r2SCAN meta-GGA run on As2PtRb4 (R-3m), under an applied pressure of 1.5 GPa finished: volume = 37 Å³ per atom